Crystal & Symmetry & Functional & Result \\
\hline
In2Nb5Te2 & I4/mmm & DFT-PBEsol & mass per unit volume 8.31 g cm⁻³; total DOS at the Fermi energy 0.80 per eV per atom \\
AuCu15Gd7O32Ta & P1 & r2SCAN+U & mass per unit volume 7.87 g cm⁻³; ΔE vs. competing phases 25 meV/atom \\
GaTe4Y5 & I4/m & r2SCAN+rVV10 & mass per unit volume 5.97 g cm⁻³; ΔE vs. competing phases 7 meV/atom; atomisation energy per atom 4.94 eV atom⁻¹; total DOS at the Fermi energy 0.36 per eV per atom \\
Cr6C5N & P-62m & DFT-r2SCAN & mass per unit volume 6.58 g cm⁻³; ΔE vs. competing phases 95 meV/atom; atomisation energy per atom 5.37 eV atom⁻¹; total DOS at the Fermi energy 0.22 per eV per atom \\